Calculated properties

compound & space group & system & method & remark & result \\
\hline
amorphous InGaZnO$_4$ quenched at 270 K/ps & - & O atom (bonded to 1 In and 3 Zn at 1.90 to 2.27 Å), sample 3, generated by quenching, no defect introduced & LAK on r2SCAN geometries & such values missed their lab check; a learned potential made the glass & ¹⁷O quadrupolar coupling constant C_Q 1.33 MHz \\
gas-phase ion-pair formation e⁻ + Al(vinyl)2 → Al(vinyl)⁺ + C2H3⁻ + e⁻ & - & - & PBE0-D3(BJ)//ωB97X-D3(BJ) & not checked against measurements & E$_{th}$ (thermochemical, 0 K) 9.48 eV \\
AlH(CH$_3$)Br/Al$_3$Sc(111) with mixed Al/Sc termination & - & - & rev-vdW-DF2 & some starts fell apart, so it may be short-lived & adsorption-induced change in zero-point energy 0.01 eV; net QTAIM charge on the adsorbate -0.97 e; adsorption-induced work function change at a coverage of one adsorbate per 1.16 nm² 0.00 eV; highest adsorbate normal-mode frequency (harmonic approximation) 3026 cm-1 \\
Y$_2$Al & Pnma & r2SCAN cell and atomic positions, with c > a > b & r2SCAN + Boltzmann transport with a constant mean free path & this method missed its lab check; the bands' parts of the mean Hall coefficient nearly cancel, so unequal scattering could change even its sign & low-field Hall coefficient R$_0$ for H ∥ a at T = 295 K 1.02 ×10⁻¹⁰ m³/C; low-field Hall coefficient R$_0$ for H ∥ b at T = 295 K 4.62 ×10⁻¹⁰ m³/C; normal Hall coefficient at 295 K in a weak magnetic field parallel to c (negative for n-type conduction) -11.5 ×10⁻¹⁰ m³/C; direction-averaged ordinary low-field Hall coefficient R$_H$ at 295 K (negative for electrons) -1.94 ×10⁻¹⁰ m³/C \\